formula  case  theory  remark  result
bare (100)-oriented copper surface  ordered monolayer of the sulfonic acid C4H10O3S (R-SO3H → RSO3* + ½ H2, R = butyl), 1-molecule cell, 3.94 molecules/nm²  r2SCAN+rVV10 on rev-vdW-DF2 geometries  not checked against measurements  per-molecule reaction energy ΔEr (from the uncoated surface and gaseous reactant, ΔEr < 0 favorable) -1.97 eV; bare-substrate work function 4.66 eV
clean rutile SnO2(110)  ordered monolayer of the sulfonic acid C18H38O3S (R-SO3H → RSO3* + H*, R = octadecyl, H* on a surface anion), 2-molecule cell, 4.66 molecules/nm²  optB88-vdW on rev-vdW-DF2 geometries  not checked against measurements; sensitive to the slab's thickness; not every molecule is bonded to the surface  per-molecule reaction energy ΔEr (from the uncoated surface and gaseous reactant, ΔEr < 0 favorable) -4.30 eV